Within B2GP-PLYP-D3(BJ)//ωB97X-D3(BJ), the gas-phase ion-pair formation e⁻ + BeI2 → BeI⁺ + I⁻ + e⁻ (remark: not checked against measurements) is found to have a thermochemical threshold energy at 0 K of 9.26 eV. Within ωB97M-V//ωB97X-D3(BJ), CoI₂ → CoI + I (gas phase) (remark: not checked against measurements; includes a large, rough spin-orbit shift) is found to have a bond dissociation energy at 0 K of 2.74 eV.